DFT results

- Sr2AuSi3 in Fmmm: r²SCAN field gradient Vzz (Au) 40.5 ×10²¹ V/m², field gradient's asymmetry (Au) 0.03, quadrupole coupling size (Au) 536 MHz, highest NQR line (Au) 268 MHz
- AuSb2As2 in C2/m: r2SCAN+rVV10 field gradient Vzz (Au) 22.4 ×10²¹ V/m², field gradient's asymmetry (Au) 0.55, quadrupole coupling size (Au) 297 MHz, highest NQR line (Au) 156 MHz
- Ir2FeGa in I4/mmm: r²SCAN field gradient Vzz (Ir) 6.71 ×10²¹ V/m², field gradient's asymmetry (Ir) 0.00, quadrupole coupling size (Ir) 132 MHz, highest NQR line (Ir) 66.2 MHz
- Mg5Pd6Pt in Immm: r²SCAN field gradient Vzz (Pt) -7.30 ×10²¹ V/m², field gradient's asymmetry (Pt) 0.26
- PtAg6Au8 in R-3: r²SCAN field gradient Vzz (Pt) -3.96 ×10²¹ V/m², field gradient's asymmetry (Pt) 0.00
- Ca2AuSi in P21/m: r²SCAN field gradient Vzz (Au) 44.8 ×10²¹ V/m², field gradient's asymmetry (Au) 0.93, quadrupole coupling size (Au) 592 MHz, highest NQR line (Au) 336 MHz
- Li2HfZrIr2Ge2 in P-4m2: r²SCAN field gradient Vzz (Ir) -0.163 ×10²¹ V/m², field gradient's asymmetry (Ir) 0.68, quadrupole coupling size (Ir) 3.21 MHz, highest NQR line (Ir) 1.72 MHz
- LaPtSi in P213: r²SCAN field gradient Vzz (Pt) 27.2 ×10²¹ V/m², field gradient's asymmetry (Pt) 0.00
- SrYAuSi3 in Fmmm: r²SCAN field gradient Vzz (Au) 17.0 ×10²¹ V/m², field gradient's asymmetry (Au) 0.04, quadrupole coupling size (Au) 224 MHz, highest NQR line (Au) 112 MHz
- Ba2PtGa3 in Pmm2: r²SCAN field gradient Vzz (Pt) 29.6 ×10²¹ V/m², field gradient's asymmetry (Pt) 0.26
- HfNi2Pt in P4/mmm: r²SCAN field gradient Vzz (Pt) -12.3 ×10²¹ V/m², field gradient's asymmetry (Pt) 0.00
- SrScPt2Zn2 in P-3m1: r²SCAN field gradient Vzz (Pt) 13.5 ×10²¹ V/m², field gradient's asymmetry (Pt) 0.00
- Fe2IrPt2 in Immm: r²SCAN field gradient Vzz (Pt) 5.10 ×10²¹ V/m², field gradient's asymmetry (Pt) 0.35
- Cr2IrB2 in Cmcm: r²SCAN field gradient Vzz (Ir) 17.4 ×10²¹ V/m², field gradient's asymmetry (Ir) 0.12, quadrupole coupling size (Ir) 343 MHz, highest NQR line (Ir) 172 MHz
- Co2Ni9Ir in P4/mmm: r²SCAN field gradient Vzz (Ir) -3.29 ×10²¹ V/m², field gradient's asymmetry (Ir) 0.00
- VWIr2 in Cmmm: r²SCAN field gradient Vzz (Ir) 5.02 ×10²¹ V/m², field gradient's asymmetry (Ir) 0.62, quadrupole coupling size (Ir) 99.0 MHz, highest NQR line (Ir) 52.6 MHz
- Au4GeBi in F-43m: r²SCAN field gradient Vzz (Au) -27.1 ×10²¹ V/m², field gradient's asymmetry (Au) 0.00, quadrupole coupling size (Au) 358 MHz, highest NQR line (Au) 179 MHz
- Mg7Au2 in P-3m1: r²SCAN field gradient Vzz (Au) 9.28 ×10²¹ V/m², field gradient's asymmetry (Au) 0.00, quadrupole coupling size (Au) 123 MHz, highest NQR line (Au) 61.4 MHz
- CeOs2Si2 in I4/mmm: r²SCAN field gradient Vzz (Os) 15.5 ×10²¹ V/m², field gradient's asymmetry (Os) 0.00, quadrupole coupling size (Os) 322 MHz, highest NQR line (Os) 161 MHz
- VAuGa in P4/nmm: r²SCAN field gradient Vzz (Au) -11.2 ×10²¹ V/m², field gradient's asymmetry (Au) 0.00
- Hg(OH)F in P212121: r²SCAN field gradient Vzz (Hg) -42.2 ×10²¹ V/m², field gradient's asymmetry (Hg) 0.20, quadrupole coupling size (Hg) 394 MHz, highest NQR line (Hg) 199 MHz
- Mn2AuN in P63/mmc: r²SCAN field gradient Vzz (Au) -6.50 ×10²¹ V/m², field gradient's asymmetry (Au) 0.88
- PtBi4 in C2/c: r2SCAN+rVV10 field gradient Vzz (Pt) -2.34 ×10²¹ V/m², field gradient's asymmetry (Pt) 0.09
- CaIrSb in Pnma: r²SCAN field gradient Vzz (Ir) 18.7 ×10²¹ V/m², field gradient's asymmetry (Ir) 0.18
- Au2Zn in I4/mmm: r²SCAN field gradient Vzz (Au) 3.28 ×10²¹ V/m², field gradient's asymmetry (Au) 0.00, quadrupole coupling size (Au) 43.4 MHz, highest NQR line (Au) 21.7 MHz
- Sc8RhPt2 in C2/m: r²SCAN field gradient Vzz (Pt) -19.3 ×10²¹ V/m², field gradient's asymmetry (Pt) 0.30
- Sr2IrPtSn4 in Amm2: r²SCAN field gradient Vzz (Ir) -9.47 ×10²¹ V/m², field gradient's asymmetry (Ir) 0.23, quadrupole coupling size (Ir) 187 MHz, highest NQR line (Ir) 94.3 MHz, field gradient Vzz (Pt) -6.79 ×10²¹ V/m², field gradient's asymmetry (Pt) 0.32
- Ba4AlSn3 in Pmm2: r²SCAN field gradient Vzz (Al) -1.06 ×10²¹ V/m², field gradient's asymmetry (Al) 0.28, quadrupole coupling size (Al) 3.77 MHz, highest NQR line (Al) 1.11 MHz
- CuHgSeCl in Pbam: r²SCAN field gradient Vzz (Hg) -53.4 ×10²¹ V/m², field gradient's asymmetry (Hg) 0.07
- NaHg2GaF8 in P2/m: r²SCAN field gradient Vzz (Hg) -6.93 ×10²¹ V/m², field gradient's asymmetry (Hg) 0.69
- SrCaCuAu in Amm2: r²SCAN field gradient Vzz (Au) 20.9 ×10²¹ V/m², field gradient's asymmetry (Au) 0.06, quadrupole coupling size (Au) 276 MHz, highest NQR line (Au) 138 MHz
- Zr3Au2Zn4 in C2/m: r²SCAN field gradient Vzz (Au) 22.3 ×10²¹ V/m², field gradient's asymmetry (Au) 0.01, quadrupole coupling size (Au) 294 MHz, highest NQR line (Au) 147 MHz